Simulation summary

RuIrNiAl3 in P4mm, #99 by PET-OMAD-S (machine-learned potential) → isotropic shear modulus μ (Hill approximation) 107.0 GPa, VRH-averaged elastic modulus E 271.2 GPa, elastic stiffness coefficient c11 305.5 GPa, elastic stiffness coefficient c12 147.3 GPa, elastic stiffness coefficient c13 125.6 GPa, elastic stiffness coefficient c33 340.2 GPa
NiAs-type rhodium monotelluride by PET-OMAD-S (machine-learned potential) → isotropic shear modulus μ (Hill approximation) 36.73 GPa, VRH-averaged elastic modulus E 101.0 GPa, elastic stiffness coefficient c11 179.6 GPa, elastic stiffness coefficient c12 115.4 GPa, elastic stiffness coefficient c13 103.0 GPa, elastic stiffness coefficient c33 210.5 GPa